DFT results

According to r2SCAN+rVV10, TiO₂ in the rutile structure with Al on 1 of the Ti sites and F on 1 of the O sites in 8 formula units (lowest-energy configuration found, (110) film coherently strained to SnO₂, space group P1) (remark: not checked against measurements) has an average length of the bonds to aluminum of 1.957 Å, a shortest bond distance involving aluminum of 1.906 Å, a CN_eff(Al) of 6, a maximum atomic displacement of Al relative to its ideal position of 0.09 Å, an average length of the bonds to titanium of 1.920 Å and a shortest bond distance involving titanium of 1.751 Å.
According to r2SCAN+rVV10, (La, Al) co-substituted perovskite SrTiO₃ (1 La on Sr sites and 1 Al on Ti sites per 4 formula units) (lowest-energy configuration found, (111) film coherently strained to SrRuO₃, space group P1) (remark: not checked against measurements; for one orientation of the dopants) has an average length of the bonds to aluminum of 1.930 Å, a shortest bond distance involving aluminum of 1.917 Å, a CN_eff(Al) of 6, a maximum atomic displacement of Al relative to its ideal position of 0.01 Å and a maximum atomic displacement of O relative to its ideal position of 0.32 Å.